First-principles data

Crystal, Space group, Case, Method, Result
NaMnCl3, R-3, "(10-11) surface, 21.6 Å film", r²SCAN, electron affinity χ 2.7 eV
Co₂Nb₃RuSi₃, "Amm2, orthorhombic", -, mBEEF, density of states within about 0.4 eV of the Fermi energy 0.619 states/eV per atom; spin polarization near the Fermi level 0.22 %; largest local magnetic moment (spin contribution) 0.564 Bohr magnetons
Mo₅Si₃, "C2/c, monoclinic", "Hf replacing Mo (15-fold site), 1 of 20 replaced", GGA-PBEsol, energy of substitution -0.6 eV
Bi₂Ga, "I4/mmm, tetragonal", -, HSE12s, calculated bandgap energy 0.0 eV